{"formula": "amorphous InGaZnO4 surface model (OH coverage = 6.9 nm⁻²)", "case": "band of the Hf-Cl stretch of Cl bonded to Hf (the lower in wavenumber of 2 such; one mode per cell) at the reacting site before the step O-H* + O-HfCl3* → (O)2HfCl2* + HCl (earlier: HfCl4 binds at O-H and loses Cl as HCl), lateral cell size 1.2 nm²", "xc": "DFT (PBEsol)", "remark": "such values missed their lab check in r2SCAN+rVV10; one small patch, and a learned potential made the glass; less sure, as it couples to atoms that were held", "harmonic wavenumber [cm-1]": 304}
{"formula": "Co(CH3N(CH2)CH2CH2N(CH3)CH3)* → Co* + CH3N(CH2)CH2CH2N(CH3)CH3* on Co/Si-terminated CoSi2(110)", "xc": "rev-vdW-DF2", "remark": "this method puts whole depositions too far uphill", "reaction energy (each species adsorbed separately) [eV]": -0.55}
{"formula": "elementary step Si3H8* → SiH3SiH2* + SiH3* over the Si termination of NbSi2(10-12) in the presence of preadsorbed iodine (5.2 atoms/nm²)", "case": "simulation cell of 1.53 nm² in the surface plane", "xc": "optB88-vdW//rev-vdW-DF2", "remark": "the same calculation in rev-vdW-DF2 missed its lab check on clean surfaces' barriers; an adsorbed state may be short-lived; DFT didn't follow the whole path", "activation barrier from the adsorbed reactant [eV]": 1.06}
{"formula": "Pt (platinum)", "sg": "Fm-3m, cubic", "case": "Cr solute atom at an Pt lattice site, coherent TB on (111),", "xc": "r2SCAN meta-GGA", "remark": "not checked against measurements", "segregation energy (on the site nearest the fault plane, negative if bound) [eV]": 0.057, "segregation energy (on the lowest site near the fault, negative if bound) [eV]": -0.024}
{"formula": "reaction Mo(C6H6)2* → Mo(cyclo[CCHCHCHCHCH])(C6H6)* + H* on Si-terminated tetragonal MoSi2(112) precovered with 19.4 Mo per nm²", "case": "simulation cell of 1.65 nm² in the surface plane", "xc": "RPBE//rev-vdW-DF2", "remark": "the barrier may be far too high, as the path may not begin at the reactant's lowest pose; the surface itself rearranges", "energy of the transition state relative to the gas-phase reactant [eV]": -2.02}
{"formula": "Au (gold)", "sg": "Fm-3m, cubic", "case": "Zn solute atom at an Au lattice site, coherent TB on (111),, ΔE = E(site) − E(bulk site)", "xc": "PBEsol on rescaled r²SCAN geometries (VASP)", "remark": "not checked against measurements", "site energy (0.0 Å from the fault's middle, in hexagonal stacking) [eV]": -0.015, "site energy (2.4 Å from the fault's middle, in cubic stacking) [eV]": -0.010}
{"formula": "a-InGaZnO (In:Ga:Zn = 1:1:2)", "case": "O atom (bonded to 2 In and 2 Zn at 2.01 to 2.28 Å), pristine, quenched model 8", "xc": "r2SCAN meta-GGA", "remark": "such values missed their lab check; a learned potential made the glass", "quadrupole coupling C_Q of ¹⁷O [MHz]": -4.42, "field-gradient asymmetry η": 0.61}
{"formula": "nitrogen dangling bond with three Ga neighbours plus an added F atom, near the interface of Si3N4 grown on the polar faces of Al0.25Ga0.75N", "case": "at a depth of 1.0 Å in Al0.25Ga0.75N, measured from interface 2 between its N face (000-1) and Si3N4", "xc": "r2SCAN meta-GGA", "remark": "one site in one model; a lower structure may be missing; the passivant doesn't stay bonded at the defect; the defect moves or rebonds away from this site; its depth differs with its charge; the same calculation in HSE06 missed its lab check", "transition level above valence band of Al0.25Ga0.75N (-1/-2) [eV]": 1.58}
{"formula": "substitutional Sb at a site 4.6 Å below the Mo(100) surface", "xc": "rev-vdW-DF2", "height of Sb above the clean surface's top atoms [Å]": -4.57, "displacement of Sb from the lattice site [Å]": 0.03, "distance from Sb to the nearest Mo [Å]": 2.78, "Bader charge of Sb [e]": -0.34, "largest displacement of a host atom [Å]": 0.09}
{"formula": "Si(100)-(2×1), with one H on each dimer atom", "case": "reaction Si-H* + TaCl5 → Si-Cl* + TaHCl4 (ligand's swap with surface hydrogen), 1.18 nm² cell", "xc": "r²SCAN+rVV10", "remark": "its k-points omit Γ, so the gap may be too wide", "lowest unoccupied level of the slab (after the step, with any gaseous product gone, relative to vacuum) [eV]": -3.78}
{"formula": "clean hexagonal La2O3(0001)", "case": "F atom (bonded to 3 La of the surface) of reacted HF (split into F (on La) and H (on O)), coverage = 0.83/nm2", "xc": "r²SCAN on r²SCAN+rVV10 geometries", "remark": "other products may be lower; a little less sure, as it converged slowly", "Bader charge of F (with the core hole, counting its charge) [e]": -0.04, "adsorbate's gain of Bader electrons with the core hole (which overstates the charge transfer)": 0.21}
{"formula": "antipolar Pbca Hf0.5Zr0.5O2 (001) slab in vacuum (6 cation layers)", "case": "indexed using lattice parameters 10.0, 5.2 and 5.1 Å, alternating planes of hafnium and zirconium, uptake of 2 HF per 53 Å² cell on each face", "xc": "r²SCAN+rVV10", "remark": "not checked against measurements", "mean cation Bader charge in cation layer 1 (counted from the surface, mean of both faces) [e]": 2.67, "mean cation Bader charge in cation layer 2 (counted from the surface, mean of both faces) [e]": 2.67, "mean cation Bader charge in cation layer 3 (counted from the surface, mean of both faces) [e]": 2.67}
{"formula": "fluorinated monoclinic HfO2(001), with 7.6 bridging F per nm²", "case": "N atom (bonded to 3 F, and to Hf of the surface) of intact adsorbed NF3, coverage 0.95 per nm²", "xc": "r²SCAN ΔSCF on r²SCAN+rVV10 geometries", "remark": "not checked against measurements; one of several forms of this termination; the surface is metastable, as it has a lower form; at best metastable, as a reacted form is lower; less sure, as electrons probably drifted into a level that the hole pulls down", "core-level N 1s binding-energy shift (relative to N bonded to 3 F in gaseous NF3) [eV]": -0.61, "final-state (screening) part of the N 1s shift (relative to N bonded to 3 F in gaseous NF3) [eV]": -1.93}
{"formula": "AlN(10-10) surface with every topmost Al capped by one OH and every topmost N by one H", "case": "Ti atom (bonded to 4 Cl, and to 2 O of the surface) of intact adsorbed TiCl4, coverage = 1.08/nm2", "xc": "PBEsol ΔSCF on r²SCAN+rVV10 geometries", "remark": "not checked against measurements; the surface is metastable, as it has a lower form; less sure, as electrons probably drifted into a level that the hole pulls down; less sure for a transition metal in a compound", "core-level Ti 2p3/2 binding-energy shift (relative to Ti bonded to 4 Cl in gaseous TiCl4) [eV]": -1.94}
{"formula": "the gas-phase ligand exchange Hf(CH3O)4 + SiH2Cl2 → Hf(CH3O)3Cl + SiH2ClOCH3", "xc": "ωB97M-V//ωB97X-D3(BJ)", "remark": "not checked against measurements", "transition-state enthalpy at 298 K (relative to the separated reactants, singlet path, step 2 of 2) [kJ/mol]": -28.2}
{"formula": "gaseous ScCl2(OtBu)⁻", "case": "doublet, anion of: (tert-butoxo)dichloroscandium", "xc": "ωB97X-D3(BJ)", "Sc-Cl distance (center to ligand) [Å]": 2.419, "Sc-O distance [Å]": 1.915, "Cl-Sc-Cl angle [degrees]": 122, "Cl-Sc-O angle [degrees]": 119}